According to GGA-PBEsol, AlIn₂O₆Sc in #146 has an elastic tensor component C44 of 84.30 GPa, a Γ-point frequency of the computational cell's topmost phonon branch of 653.5 cm⁻¹, a Voigt-Reuss-Hill Poisson ratio ν_VRH of 0.295, a polycrystalline longitudinal sound velocity of 7.093 km/s, a transverse sound velocity vt of the polycrystalline aggregate of 3.823 km/s and an elastic Debye temperature θD of 567.3 K. At the GGA-PBE level, HfNiO₃ in #148 shows an elastic tensor component C44 of 67.64 GPa, a Γ-point frequency of the computational cell's topmost phonon branch of 636.3 cm⁻¹, a largest local magnetic moment (spin contribution) of 1.572 μB, a Voigt-Reuss-Hill Poisson ratio ν_VRH of 0.321, a polycrystalline longitudinal sound velocity of 5.481 km/s and a transverse sound velocity vt of the polycrystalline aggregate of 2.816 km/s. At the PET-OMat-S (machine-learned potential) level, CoCuMoNi in #119 shows an elastic tensor component C44 of 103.7 GPa, a Voigt-Reuss-Hill Poisson ratio ν_VRH of 0.348, a polycrystalline longitudinal sound velocity of 5.685 km/s, a transverse sound velocity vt of the polycrystalline aggregate of 2.741 km/s and an elastic Debye temperature θD of 400.3 K. According to PET-MAD-S 1.6 (machine-learned potential), K₄PdPt in #166 has an elastic tensor component C44 of 8.64 GPa, a Voigt-Reuss-Hill Poisson ratio ν_VRH of 0.308, a polycrystalline longitudinal sound velocity of 2.772 km/s, a transverse sound velocity vt of the polycrystalline aggregate of 1.460 km/s and an elastic Debye temperature θD of 146.4 K. At the PET-OMat-S (machine-learned potential) level, Cl₆Cs₂GeSn in #123 shows an elastic tensor component C44 of 7.36 GPa and a Γ-point frequency of the computational cell's topmost phonon branch of 220.5 cm⁻¹. According to GGA-PBE, HP3-S₂Si has an elastic tensor component C44 of 28.70 GPa, a Voigt-Reuss-Hill Poisson ratio ν_VRH of 0.196, a polycrystalline longitudinal sound velocity of 4.747 km/s, a transverse sound velocity vt of the polycrystalline aggregate of 2.920 km/s and an elastic Debye temperature θD of 336.8 K. At the PET-OMAD-S (machine-learned potential) level, Al₂NP in #160 shows an elastic tensor component C44 of 53.33 GPa. At the MACE-MPA-0 (machine-learned potential) level, AlAsGaSb in #156 shows an elastic tensor component C44 of 23.50 GPa, a Voigt-Reuss-Hill Poisson ratio ν_VRH of 0.292, an empirically estimated Vickers hardness of 4.071 GPa, a polycrystalline longitudinal sound velocity of 4.480 km/s, a transverse sound velocity vt of the polycrystalline aggregate of 2.426 km/s and an elastic Debye temperature θD of 270.0 K. According to PET-OMAD-S (machine-learned potential), Hf3Zr2C5 in R-3m has an elastic tensor component C44 of 178.3 GPa. According to PET-MAD-S 1.6 (machine-learned potential), HfPbSi4N8 in R3m has an elastic tensor component C44 of 81.13 GPa, a Γ-point frequency of the computational cell's topmost phonon branch of 933.9 cm⁻¹ and a ΔE_mix vs. R3m HfSi₂N₄ and R3m PbSi₂N₄ of 38.83 meV atom⁻¹. According to Stillinger-Weber (force field), SeTe₄Zn₅ in #82 has an elastic tensor component C44 of 28.18 GPa. According to EAM (force field), Al₃Cu₄ in #166 has an elastic tensor component C44 of 29.56 GPa. At the PET-OMAD-S (machine-learned potential) level, NbW₄ in #139 shows an elastic tensor component C44 of 104.6 GPa, a Voigt-Reuss-Hill Poisson ratio ν_VRH of 0.325, a polycrystalline longitudinal sound velocity of 4.821 km/s, a transverse sound velocity vt of the polycrystalline aggregate of 2.454 km/s and an elastic Debye temperature θD of 324.6 K. According to PET-OMAD-S (machine-learned potential), AsIn₈P₃Sb₄ in #156 has an elastic tensor component C44 of 18.17 GPa, a Γ-point frequency of the computational cell's topmost phonon branch of 296.0 cm⁻¹ and a ΔE_mix vs. P3m1 In₂PSb and P3m1 In₂AsSb of -0.259 meV atom⁻¹. At the PET-OMat-S (machine-learned potential) level, Cd₃Hg₂Te₆Zn in #156 shows an elastic tensor component C44 of 12.05 GPa. According to PET-MAD-S 1.6+D3(BJ) (machine-learned potential), Zn2SeTe in P3m1 has an elastic tensor component C44 of 21.79 GPa. According to PET-OMAD-S (machine-learned potential), Cd2HgS2Te in P3m1 has an elastic tensor component C44 of 11.23 GPa, a Voigt-Reuss-Hill Poisson ratio ν_VRH of 0.377, a polycrystalline longitudinal sound velocity of 3.360 km/s, a transverse sound velocity vt of the polycrystalline aggregate of 1.491 km/s and an elastic Debye temperature θD of 165.4 K. According to GFN1-xTB (tight binding), InGa2As3 in I-4m2 has an elastic tensor component C44 of 26.47 GPa, a Voigt-Reuss-Hill Poisson ratio ν_VRH of 0.331, a polycrystalline longitudinal sound velocity of 4.123 km/s, a transverse sound velocity vt of the polycrystalline aggregate of 2.074 km/s and an elastic Debye temperature θD of 238.2 K. According to PET-MAD-S 1.6 (machine-learned potential), In4Al3GaAs4Sb4 in R3m has an elastic tensor component C44 of 22.47 GPa, a Γ-point frequency of the computational cell's topmost phonon branch of 346.8 cm⁻¹ and a ΔE_mix vs. R3m InGaAsSb and R3m InAlAsSb of 1.087 meV atom⁻¹. At the PET-OMat-S (machine-learned potential) level, As₄BiGa₄In₄Sb₃ in #160 shows an elastic tensor component C44 of 21.81 GPa, a Γ-point frequency of the computational cell's topmost phonon branch of 227.1 cm⁻¹, a ΔE_mix vs. R3m InGaAsBi and R3m InGaAsSb of 1.082 meV atom⁻¹, a Voigt-Reuss-Hill Poisson ratio ν_VRH of 0.260, a polycrystalline longitudinal sound velocity of 3.750 km/s and a transverse sound velocity vt of the polycrystalline aggregate of 2.136 km/s. According to SevenNet-0 (machine-learned potential), BiHfPt in #107 has an elastic tensor component C44 of 17.06 GPa, a Voigt-Reuss-Hill Poisson ratio ν_VRH of 0.389, a polycrystalline longitudinal sound velocity of 2.959 km/s, a transverse sound velocity vt of the polycrystalline aggregate of 1.262 km/s and an elastic Debye temperature θD of 149.1 K. At the GGA-PBEsol level, CdHgSeTe in #156 (remark: doubtful) shows an elastic tensor component C44 of 11.38 GPa, a Voigt-Reuss-Hill Poisson ratio ν_VRH of 0.369, a polycrystalline longitudinal sound velocity of 3.022 km/s, a transverse sound velocity vt of the polycrystalline aggregate of 1.375 km/s and an elastic Debye temperature θD of 146.1 K. At the PET-OMAD-S (machine-learned potential) level, Bi₂S₄Zn in #122 shows an elastic tensor component C44 of 18.57 GPa, a Γ-point frequency of the computational cell's topmost phonon branch of 307.2 cm⁻¹, a Voigt-Reuss-Hill Poisson ratio ν_VRH of 0.339, a polycrystalline longitudinal sound velocity of 3.834 km/s, a transverse sound velocity vt of the polycrystalline aggregate of 1.891 km/s and an elastic Debye temperature θD of 215.2 K. At the PET-OMat-S+D3(BJ) (machine-learned potential) level, Ge₂Pt₃SiTi₃ in #119 shows an elastic tensor component C44 of 83.85 GPa. At the PET-OMAD-S (machine-learned potential) level, Ge₂MoSi₂W in #99 shows an elastic tensor component C44 of 146.8 GPa, a Voigt-Reuss-Hill Poisson ratio ν_VRH of 0.195, a polycrystalline longitudinal sound velocity of 6.415 km/s, a transverse sound velocity vt of the polycrystalline aggregate of 3.947 km/s and an elastic Debye temperature θD of 536.9 K. According to PET-OMAD-S (machine-learned potential), Nb3C2 in P4/mbm has an elastic tensor component C44 of 121.0 GPa, a Γ-point frequency of the computational cell's topmost phonon branch of 557.5 cm⁻¹, a Voigt-Reuss-Hill Poisson ratio ν_VRH of 0.288, a polycrystalline longitudinal sound velocity of 7.176 km/s, a transverse sound velocity vt of the polycrystalline aggregate of 3.913 km/s and an elastic Debye temperature θD of 570.7 K. At the GGA-PBEsol level, PbSnSTe in R3m shows an elastic tensor component C44 of 49.16 GPa, a Voigt-Reuss-Hill Poisson ratio ν_VRH of 0.262, a polycrystalline longitudinal sound velocity of 3.588 km/s, a transverse sound velocity vt of the polycrystalline aggregate of 2.039 km/s and an elastic Debye temperature θD of 222.1 K. According to SevenNet-l3i5+D3(BJ) (machine-learned potential), SSb₂Te₂ in #160 has an elastic tensor component C44 of 29.30 GPa and a Voigt-Reuss-Hill Poisson ratio ν_VRH of 0.347. According to r2SCAN meta-GGA, chalcopyrite As₂CdSi has an elastic tensor component C44 of 47.74 GPa, a Voigt-Reuss-Hill Poisson ratio ν_VRH of 0.283, a polycrystalline longitudinal sound velocity of 4.784 km/s, a transverse sound velocity vt of the polycrystalline aggregate of 2.632 km/s and an elastic Debye temperature θD of 302.8 K. At the PET-OMat-S (machine-learned potential) level, NiPd in #187 shows an elastic tensor component C44 of 44.49 GPa, a Voigt-Reuss-Hill Poisson ratio ν_VRH of 0.360, a polycrystalline longitudinal sound velocity of 4.948 km/s, a transverse sound velocity vt of the polycrystalline aggregate of 2.312 km/s and an elastic Debye temperature θD of 326.9 K. According to PET-MAD-S 1.6 (machine-learned potential), C₈NbSi₄Ta₃ in #156 has an elastic tensor component C44 of 86.38 GPa and a Voigt-Reuss-Hill Poisson ratio ν_VRH of 0.273. At the PET-OMat-S (machine-learned potential) level, PdS in P42/mmc shows an elastic tensor component C44 of 16.64 GPa, a Voigt-Reuss-Hill Poisson ratio ν_VRH of 0.400, a polycrystalline longitudinal sound velocity of 4.533 km/s, a transverse sound velocity vt of the polycrystalline aggregate of 1.849 km/s and an elastic Debye temperature θD of 232.3 K.